compound & space group & theory & intensity reflection coefficient at 450 nm [%] & intensity reflection coefficient at 550 nm [%] & intensity reflection coefficient at 633 nm [%] & intensity reflection coefficient at 650 nm [%] \\
\hline
Ca$_{3}$Zn$_{8}$In & R3m, No. 160 & r2SCAN & 80 & 80 & 78 & 77 \\